First-principles data

NiCoB2 (Amm2) by MACE-MPA-0 (machine-learned potential) -> formation energy referenced to the Cmcm phases of CoB and NiB 2.067 meV atom⁻¹